DFT results

## AgInSnSe4 [Imma]
DFT-r2SCAN results
volume: 26.2 Å³/atom

## Sr4Ni4Sb3AsN2 [P1]
DFT-r2SCAN results
volume: 21.1 Å³/atom